Calculated properties

CaEuFe4Si4 (space group Cmmm) by hybrid DFT (HSE06) -> net magnetization 1.83 Bohr magnetons per atom
Rh2CoPtAl4 (space group R-3m), -2% biaxial strain in the (0001) plane by PBEsol+DMFT -> largest screened d-shell local moment in the paramagnetic phase 0.523 Bohr magnetons, instantaneous d-shell moment (maximum over sites) 1.381 Bohr magnetons, mass enhancement factor 1.529
Sr5Ca (space group P4/mmm) by r2SCAN-L -> DOS within ~0.2 eV of EF 1.509 states/eV per atom
CaMg5As4 (space group P-3m1) by DFT (r2SCAN) -> orientationally averaged effective hole mass (harmonic average) 0.269 mₑ
FrRbK2Cl4 (space group P2/m) by DFT-PBEsol -> index of refraction at 193 nm 2.093, optical extinction coefficient at a wavelength of 193 nm 0.343, isotropically averaged refractive index n(λ → ∞) 1.573
Ru2CoPt4Al (space group P4/mmm) by hybrid DFT (HSE06) (remark: not the ground state; doubtful) -> cell volume per atom 14.3 Å³ per atom
Ta (space group Im-3m), +2.25% shear strain between [001] and [110] by vdW-DF2 -> DOS within ~0.2 eV of EF 1.484 states/eV per atom, average Fermi velocity 5.496 10⁵ m/s, total energy per atom referenced to zero strain 1.772 meV per atom, stress in shear 1.367 GPa
Co2Ti3Al3 (space group P4/mmm) by DFT (r2SCAN) -> cell volume per atom 14.0 Å³ per atom
PtPd4Ag3Au (space group Imm2) by DFT (r2SCAN) -> cell volume per atom 16.0 Å³ per atom
Hf8Ir4As3P (space group Cm), on the lattice of Hf8Ni4As3P by hybrid DFT (HSE06) -> calculated electronic band gap 0.00 eV
GeCl2Br2 (space group C2/c), at 3 GPa by rev-vdW-DF2 -> cell volume per atom 25.6 Å³ per atom
RbAsF4 (space group C2) by DFT (r2SCAN) -> calculated smallest valence-to-conduction band gap at the same k-point 5.312 eV
Cs3NaAu2Sb2 (space group Pm) by hybrid DFT (HSE06) (remark: doubtful) -> orientationally averaged effective hole mass (harmonic average) 1.428 mₑ
MnCd2 (space group P4/mmm) by DFT (r2SCAN) (remark: not the ground state) -> elastic stiffness constant C12 7.65 GPa, elastic stiffness constant C13 37.13 GPa, elastic stiffness constant C33 132.3 GPa, elastic stiffness constant C44 39.00 GPa, largest on-site spin moment 3.885 Bohr magnetons, VRH Poisson's ratio 0.285
LaCu2BiO2Se2 (space group Cmm2) by DFT (r2SCAN) -> density 7.771 g/cm^3, mean nearest-neighbour distance 2.405 Å, a-axis length 5.639 Å, lattice constant b 16.92 Å, c 8.936 Å, mean bond length between the Se site and its 4 nearest neighbours 2.501 Å
Cd5ZnS4Te2 (space group P3m1) by hybrid DFT (HSE06) -> cell volume per atom 27.6 Å³ per atom